Calculated properties

| crystal | system | method | binding energy of the Ru 3d5/2 photoemission line (zero at the Fermi level, calibrated using one measured line) [eV] | XPS chemical shift of Ru 3d5/2 from the substrate component [eV] | initial-state term of ΔE_B(Ru 3d5/2) relative to the substrate line [eV] | final-state contribution to the Ru 3d5/2 core-level shift relative to the substrate peak [eV] |
|---|---|---|---|---|---|---|
| Ru(0001) (clean surface) | surface Ru atom (bonded to 9 Ru, and to O of the adsorbate; level with the adsorbate-free surface's top heavy atom) beside intact adsorbed EtOH, surface coverage 0.99 nm⁻² | r²SCAN ΔSCF on r²SCAN+rVV10 geometries | 279.83 | -0.17 | -0.12 | -0.05 |